Calculated properties

Au7Ga (Fm-3m) by r2SCAN => NN Au–Au separation 2.91 angstrom, dNN(Au–Ga) 2.91 angstrom
intermetallic V2PtGa (P4/mmm, tetragonal) by r2SCAN => Drude plasma frequency 5.02 eV, square root of the mean-square Fermi velocity 4.28 ×10⁵ m/s, λ × ρ0 9.06 ×10⁻¹⁶ Ω m², smallest intraband plasma frequency 4.56 eV, highest plasma frequency ωp in any direction 5.23 eV, best-axis ρλ 8.53 ×10⁻¹⁶ Ω m²
intermetallic Ti5WIn2 (I4/mmm, tetragonal) by r2SCAN => average volume per atom 17.8 A^3/atom
Y7NBr12 (R-3, rhombohedral) by r2SCAN+rVV10 => nitrogen electric field gradient (Vzz) -0.04 ×10²¹ V/m², quadrupole asymmetry parameter for nitrogen 0.00, N NQCC (absolute value) 0.021 MHz, maximum nitrogen nuclear quadrupole resonance (NQR) frequency 0.016 MHz
BiSbTe3 (P2_1/m, monoclinic) by HSE06 => theoretical energy gap 0.80 eV
intermetallic Hf2Pd4Au3 (C2/m, monoclinic) by r2SCAN => ρλ product along the least favorable axis 23.3 ×10⁻¹⁶ Ω m²
Rb3Gd(BO3)2 (P-3m1, trigonal) by r2SCAN => average electron effective mass 0.55 m₀
Rh2S3 (rhodium sulfide) (R-3c, rhombohedral) by r2SCAN shifted to the HSE06 gap => index of refraction at 589 nm for light polarized perpendicular to the c-axis 5.09, refractive index along the c axis at 589 nm 5.67
intermetallic Y2RuPd (P4/mmm, tetragonal) by r2SCAN => CIELAB lightness L* 75, redness (a*) -2, b* 2, chroma in the CIE L*a*b* colour space 3
intermetallic ScHfGa6 (P4/mmm, tetragonal) by r2SCAN => mean Sc Bader volume 11.1 Å^3, mean Hf Bader volume 15.0 Å^3, mean Ga Bader volume 18.1 Å^3
Li2UPuN4 (I-4m2) by r2SCAN => m*_DOS (electrons) 7.9 m₀, effective density of states in the conduction band at 300 K 5.5e+20 cm^-3, energy separation to the next conduction band of the same spin 0.00 eV, energy separation to the opposite-spin conduction band minimum 0.32 eV, hole mass 2.0 m₀, DOS effective mass m*_DOS (holes) 2.6 m₀
Zr5ZnSb3 (zirconium zinc antimonide) (P6_3/mcm, hexagonal) by r2SCAN => density of states at the Fermi level 0.42 per eV per atom
TmNi4As2 (thulium nickel arsenide) (P4_2/mnm, tetragonal) by r2SCAN (remark: 4f levels left out) => theoretical energy gap 0.00 eV
Rb4Cd2PbSn (Amm2) by r2SCAN => Pb 6p orbital occupancy per atom 3.9, normalized first moment of the occupied Pb 6p projected density of states about the VBM -1.00 eV, Sn 5s orbital occupancy per atom 1.7, normalized first moment of the occupied Sn 5s projected density of states about the VBM -6.35 eV, Sn 5p orbital occupancy per atom 3.9, normalized first moment of the occupied Sn 5p projected density of states about the VBM -1.04 eV
Si7C (P-43m, cubic) by r2SCAN => imaginary part of the interband dielectric function at 3 eV 5.8, imaginary part of the interband dielectric function at 5 eV 19
AgTeO2F (P2_1/m, monoclinic) by r2SCAN+rVV10 => conduction-band effective mass at 18° from [101] 0.50 m₀, conduction-band effective mass at 4° from [10−1] 0.64 m₀, effective electron mass in the b direction 0.94 m₀